With r²SCAN, we obtain for rutile-type PdF2 (at T = 300 K) a phonon frequency at 50% of cumulative κ_lat (grain size 100 nm) of 82 1/cm and a phonon frequency at 90% of cumulative κ_lat (grain size 100 nm) of 158 1/cm.
Calculations on Zr3Pd4Bi4 (I-42m, no. 121) with r²SCAN yield a zirconium phonon band centre of 160 1/cm, a palladium phonon band centre of 140 1/cm and a bismuth phonon band centre of 97 1/cm.
Calculations on La2GeO4(CO3) (P-1, no. 2) with r²SCAN yield an rms vibrational amplitude of lanthanum along a single axis at T = 298 K of 0.078 Å, an rms vibrational amplitude of germanium along a single axis at T = 298 K of 0.068 Å, an rms vibrational amplitude of carbon along a single axis at T = 298 K of 0.082 Å and an rms vibrational amplitude of oxygen along a single axis at T = 298 K of 0.099 Å.
Calculations on electron carriers in leiteite ZnAs2O4 with HSE06+SOC yield an absolute Seebeck coefficient S(T = 300 K) at doping level N = 1e+18 cm⁻³ of -601 uV/K, an absolute Seebeck coefficient S(T = 300 K) at doping level N = 1e+19 cm⁻³ of -403 uV/K, an absolute Seebeck coefficient S(T = 300 K) at doping level N = 1e+20 cm⁻³ of -208 uV/K and an absolute Seebeck coefficient S(T = 300 K) at doping level N = 1e+21 cm⁻³ of -58 uV/K.